DFT results

an extra H atom in amorphous Ta4N5, mean over cells, without zero-point energy by RPBE on rescaled r2SCAN geometries (remark: not checked against measurements; a learned potential made the glass) => solution energy Es per dissolved atom at the energetically preferred site, from H₂ gas -0.14 eV
an extra Cl atom in amorphous WSi2, in one cell, at the most stable site, with nearby atoms W 2.40, W 2.47, Si 2.81 Å away, without zero-point energy by RPBE on rescaled r2SCAN geometries (remark: not checked against measurements; the glass itself settled at a site, which makes this unsure; a site's energy may be too low, if the glass itself settled; a most stable site has a host atom moved to another place, and a lower one may have been missed; a learned potential made the glass) => solution energy Es per dissolved atom at the energetically preferred site, from Cl₂ gas 1.41 eV